crystal & space group & system & experiment & method & remark & result \\
\hline
rhombohedral GeP & R3m, #160 & - & GeP (C2/m): formation enthalpy -21 kJ/mol (298.15 K) & DFT (LDA) & doubtful: it includes the strain energy of another functional's geometry & energy of formation 0.02 eV/atom \\
Rb2Li2TeSe & Imma & +2% uniaxial strain along [001], other dimensions held & - & DD-r2SCANH+SOC & - & calculated smallest direct gap 3.824 eV \\
tetragonal W$_{2}$Pt$_{3}$ & I4/mmm, #139 & lattice parameters set to Cr$_{2}$Pt$_{3}$ values & - & DFT-r2SCAN & doubtful: it relaxed to a cell whose proportions differ from the given one's by over 8%; without LO-TO splitting & top optical phonon 210 cm-1 \\
ilmenite ZnSnO$_{3}$ & - & under uniaxial strain of +1.2% in the [0001] direction & - & WC & - & volume 11.7 Å³/atom \\
monoclinic MgPb$_{2}$SnS$_{4}$ & P2/m, #10 & under uniaxial strain of +1.2% in the [100] direction & - & DFT-PBEsol & without LO-TO splitting & top optical phonon 242 cm-1 \\
tetragonal Sc$_{2}$AgGa & P4/mmm, #123 & - & - & rev-vdW-DF2 & - & density of states within about 0.2 eV of the Fermi level 0.987 states/eV per atom \\
cubic MgZrIrIn & F-43m, #216 & biaxial ε$_{∥}$ = -1.5%, (001) plane & - & DFT (LDA) & - & volume 17.0 Å³/atom \\
tetragonal Ga$_{4}$PAs$_{2}$Sb & I-4, #82 & - & - & DFT-PBEsol & - & bulk modulus 67 GPa \\